Calculated properties

YScAu2O6 (P2/m) by r²SCAN => average nearest-neighbor distance at the 4-coordinate Y site 2.162 Å